Formula, Case, Functional, Remark, ⁶⁷Zn quadrupole coupling constant (C_Q) [MHz]
low-density amorphous structure of InGaZnO4 at 5.53 grams per cubic centimetre, "Zn atom (bonded to 4 O; 3.45 Å from the defect) at interstitial H (charge -1; as H on metal; nearest metals In at 1.8 Å, In at 2.0 Å, In at 3.3 Å, Zn at 3.4 Å and Ga at 3.4 Å)", HSE06 on r2SCAN geometries, "such values missed their lab check; a learned potential made the glass; usually not the lowest form at this charge; the sign means little, as η is near 1", 10.5